DFT results

crystal  system  method  remark  result
aqueous scission of the silicon–oxygen bond in Si(OSiH3)(OH)2-OSiH3 (a molecular model for SiO2) by HF in the presence of H3O⁺  3 further explicit waters, etchant at 1 mol/L, its parts already together, associative path  ωB97M-V/SMD//B3LYP-D4  this method missed its lab check  gas-phase electronic energy term in the Gibbs free energy barrier ΔG‡ at 25 °C -41.8 kJ mol⁻¹; continuum solvation contribution to the Gibbs energy of activation at 25 °C 28.4 kJ mol⁻¹; ΔZPVE term in ΔG‡ (25 °C) 17.5 kJ mol⁻¹; thermal enthalpy part of the Gibbs energy barrier at 25 °C -4.7 kJ mol⁻¹; −TΔS‡ at 25 °C 68.2 kJ mol⁻¹
In-Ga-Zn oxide (amorphous, 2:2:1 metal atomic ratio)  Ga atom (bonded to 5 O; to 4 O without the defect; 2.50 Å from the defect) at interstitial H (charge -1; as a hydroxyl; nearest metals Zn at 2.5 Å, Ga at 2.5 Å, In at 2.8 Å, Zn at 2.8 Å and In at 3.0 Å)  DFT (r2SCAN)  such values missed their lab check; a learned potential made the glass; metals trap two of the electrons, and in HSE06 such forms are almost never as stable as charge +1; the sign means little, as η is near 1  gallium-71 quadrupolar coupling C_Q 10.9 MHz; EFG asymmetry parameter η 0.94
gas-phase reaction Al(N(CH3)2)Cl2 → AlHCl2 + CH3NCH2  -  transition-state theory on CCSD(T)//PBE0-D3(BJ) with Lindemann falloff  the same calculation in ωB97M-V missed its lab check on main-group rates; the saddle lies below the separated products  log10 of the rate coefficient in s⁻¹ at 300 °C with N2 as bath gas at 100 Pa -2.0
polar orthorhombic (Pca21) HfO2 with Mg on 3.12% of the cation sites and compensating vacancies on 1.56% of the O sites  (111) film at +3% biaxial strain, one quasi-random Hf31MgO63 cell, uniform polarization reversal with the polar and spacer layers swapping roles  DFT-PBEsol  not checked against measurements; another path to the same state is lower  barrier height for polarization switching 45.7 meV per formula unit